First-principles data

When a two-dimensional crystal of OsTlOCl₄ (C2/m, #12) (number of layers: 2) is calculated with DFT-HSE06, the theoretical Eg is 0.0 eV.
We ran DFT-PBEsol on La₃In₄Ge (I4/mcm, #140) and found that its average DOS within approximately ±0.4 eV of the Fermi level is 0.642 states/eV per atom.
When a (112̄0)-oriented ordered Hf₀.₅Zr₀.₅B₂ surface (P6/mmm, #191) (film thickness 6.3 Å) is calculated with BEEF-vdW, the average DOS within approximately ±0.2 eV of the Fermi level is 0.414 states/eV per atom.
When Pt substituting for Mn in Ca2MnSbO6 (P21/m) (1 in 4) is calculated with optPBE-vdW (remark: not the ground state), the total spin moment ms of the cell is 13 Bohr magnetons and the largest single-site spin moment (m_max) is 3.860 Bohr magnetons.
We ran DFT-HSE06 on Cd_Ge (next to 6 Pd and 3 Ti) in TiPdGe (P6̄2m, #189) (1 in every 9 substituted) (remark: doubtful: the average over energy may be far from the value at the Fermi level itself, and can even change the other way) and found that its average DOS within approximately ±0.4 eV of the Fermi level is 0.432 states/eV per atom.
We ran HISS on the (110) surface of IrCoPtAl (P4mm) (3.9 Å film) and found that its work function is 4.6 eV.
When Ba₃MnSn₂O₉ (P3̄m1, #164) is calculated with DFT-r2SCAN, the lattice parameter a is 5.732 Å and the length of lattice vector c is 7.020 Å.
When neutral V_Te (site 7 of 7) in CdHgZn₅Te₇ (R3m, #160) (42-atom host supercell) is calculated with HLE16, the theoretical largest gap near EF is 1.236 eV and the theoretical energy of the lowest unoccupied state relative to the highest occupied state is 1.236 eV.
When a (100)-oriented Ta₂AlO₆ surface (P4₂/mnm, #136) (film thickness 9.3 Å) is calculated with HSE03, the theoretical Eg is 1.5 eV.
When a vanadium atom occupying a Mo lattice site (6-fold site) in T1-Mo₅Si₃ (V doping level: 10%) is calculated with DFT-HSE06, the average DOS within approximately ±0.4 eV of the Fermi level is 0.425 states/eV per atom.
When a (010)-oriented YbTaO₄ surface (P2/c, #13) (film thickness 16.0 Å) is calculated with DFT-HSE06 (remark: doubtful: it includes the strain energy of another functional's geometry), the specific surface energy is 0.7 J/m2.
When Br_O (4-fold site) in 6H-Ba₄Ta₂O₉ (P6₃/m, #176) (1 in every 18 substituted) is calculated with DFT (LDA), the total spin moment ms of the cell is 1 Bohr magnetons.
When a (110)-oriented InNiBi surface (F4̄3m, #216) (film thickness 6.7 Å) is calculated with MACE-MPA-0 (machine-learned potential), the specific surface energy is 0.5 J/m2.
We ran HSEsol on a (010)-oriented CsK₂CdF₅ surface (Immm, #71) (film thickness 9.6 Å) and found that its theoretical Eg is 5.1 eV.
When a (010)-oriented Pd₅CuGa₆ surface (Cmmm, #65) (film thickness 13.0 Å) is calculated with DFT-PBEsol, the average DOS within approximately ±0.2 eV of the Fermi level is 0.330 states/eV per atom.
We ran r²SCAN+rVV10+SOC on a (112̄0)-oriented Ta₁₀Ge₇ surface (P3̄1m, #162) (film thickness 7.7 Å) (remark: doubtful: it includes the strain energy of another functional's geometry) and found that its specific surface energy is 2.4 J/m2.
We ran MACE-MPA-0 (machine-learned potential) on Pt₆AuCu₅ (Immm, #71) (remark: without LO-TO splitting) and found that its maximum zone-center phonon frequency (no LO-TO splitting) is 198 1/cm.
We ran DFT-PBEsol on Co_Ni in YNi₃Cu₂ (P6/mmm, #191) (1 in every 18 substituted) and found that its substitutional energy is 0.5 eV.
When Bi_Si in B2 FeSi (1 in every 16 substituted) is calculated with AM05 (remark: doubtful: it includes the strain energy of another functional's geometry), the substitutional energy is 6.0 eV.
When Pb_In in MgLaZn₂In (I4̄m2, #119) (1 in every 5 substituted) is calculated with r²SCAN+SOC, the substitutional energy is 0.1 eV.
When Rh_Co (next to 1 Fe, 4 Sb and 3 Sc) in ScFeCo₂Sb₂ (Pmn2₁, #31) (1 in every 8 substituted) is calculated with PBEsol+DMFT, the max. long-lived d moment (PM state) is 2.504 Bohr magnetons and the instantaneous d-shell moment (maximum over sites) is 2.735 Bohr magnetons.
We ran evGW0@r²SCAN on Na₄H₈InBO₈Cl₂ (P4̄m2, #115) and found that its theoretical Eg is 7.3 eV.
We ran PET-OMAD-S (machine-learned potential) on Cd_Ga (site 3 of 3) in Ga₇P₆As (R3, #146) (1 in every 14 substituted) and found that its substitutional energy is 1.3 eV.
When ZrGe₂N₄ (Cc, #9) is calculated with r²SCAN0, the theoretical largest gap near EF is 3.812 eV and the theoretical energy of the lowest unoccupied state relative to the highest occupied state is 3.812 eV.